Computed values

Q: What does HSE06 hybrid DFT give for a substitutional nickel impurity at the gallium site in Ga4TiO8 (C2/m) (Wyckoff position 4i (0.24, 0, 0.64))?
A: The (0/1+) thermodynamic transition level above the valence band edge is 1.14 eV, the (0/1+) thermodynamic transition level below the conduction band edge is 3.12 eV, the (1−/0) thermodynamic transition level above the valence band edge is 1.53 eV, the (1−/0) thermodynamic transition level below the conduction band edge is 2.73 eV, the (2−/1−) thermodynamic transition level above the valence band edge is 4.13 eV and the (2−/1−) thermodynamic transition level below the conduction band edge is 0.14 eV.

Task: estimate the HSE06 hybrid DFT result for S on P's site in Ca3Si8P14 (P21/c) (site 4e at 0.41 0.1 0.29).
Answer: (1−/1+) thermodynamic transition level above the valence band edge 1.05 eV and (1−/1+) thermodynamic transition level below the conduction band edge 0.48 eV

Q: What does DD-RSH-CAM give for lanthanum on the yttrium site in LaY7O12 (C2/c) (8f site at (0.22, 0.25, 0.72))?
A: The (1−/0) thermodynamic transition level above the valence band edge is 6.14 eV, the (1−/0) thermodynamic transition level below the conduction band edge is 0.78 eV, the (2−/1−) thermodynamic transition level above the valence band edge is 6.85 eV and the (2−/1−) thermodynamic transition level below the conduction band edge is 0.07 eV.

Q: What does HSE06 hybrid DFT give for a tellurium monovacancy in ordered MgTe0.5Se0.5 (I-42d)?
A: The (0/2+) thermodynamic transition level above the valence band edge is 1.81 eV, the (0/2+) thermodynamic transition level below the conduction band edge is 1.46 eV, the (1−/0) thermodynamic transition level above the valence band edge is 3.10 eV and the (1−/0) thermodynamic transition level below the conduction band edge is 0.17 eV.